{"compound": "Fe(110) on SnO2(110) (rutile structure)", "method": "r2SCAN+rVV10", "interfacial separation [angstrom]": 1.47}
{"compound": "C(001) (diamond structure) with a Sr(001) overlayer", "method": "r2SCAN+rVV10", "interfacial separation [angstrom]": 1.81}
{"compound": "TiSi2(111) (C54 structure) with a NiAl(110) overlayer", "method": "r2SCAN+rVV10", "interfacial separation [angstrom]": 1.55}
{"compound": "La2SiO5(−101) (X1 oxyorthosilicate structure) with a Cd(0001) overlayer", "method": "r2SCAN+rVV10", "interfacial separation [angstrom]": 2.51}